Calculated properties

Q: What does ωB97M-V/SMD//B3LYP-D4 with 12 explicit outer waters plus a DLPNO-CCSD(T) correction found without them give for [Rh(H2O)6]^3+ + NO3^- <=> [Rh(NO3)(H2O)5]^2+ + H2O (aqueous) (ligand, in any protonation state: nitrate) (remark: the same calculation in ωB97M-V/SMD missed its lab check; the method's mean absolute error on like measurements is 2.3 log units)?
A: The log10 of the binding constant at 25 °C is 3.2.

Q: What does ωB97M-V/SMD//B3LYP-D4 with 12 explicit outer waters give for the aqueous equilibrium [Pd(C2H3O2)(H2O)3]⁺ + C2H3O2⁻ ⇌ [Pd(C2H3O2)2(H2O)2] + H2O (ligand, in any protonation state: acetate) (remark: this method missed its lab check; the method's mean absolute error on like measurements is 2.5 log units)?
A: The log10 of the binding constant at 25 °C is 0.8 and the standard Gibbs energy of reaction at 25 °C is -4.5 kJ/mol.